Calculated properties

compound  system  theory  remark  maximum cross-section σ_max of the 1st of 3 O K-edge absorption peaks [Mb]  absolute height of the 2nd of 3 peaks in the oxygen K-edge absorption spectrum [Mb]  O K-edge XANES intensity at the top of peak 3 of 3 (as a cross section) [Mb]
a-InGaZnO4 at a low density of 5.53 g/cm³  O atom (neighbours Ga at 1.85 Å (which has 4 O), Zn at 1.87 Å (3 O), Zn at 1.97 Å (4 O)), no defects, quench #3, broadening = 1 eV, energy calibrated to expt. ZnO peak  LAK with a full core hole on r²SCAN geometries  not checked against measurements; a learned potential made the glass  1.17  0.66  0.51